First-principles data

At the DFT (LDA) level, C15 Au₂Pb (+1.2% biaxial strain in the (110) plane) (remark: without LO-TO splitting) shows a top optical phonon of 206 cm-1.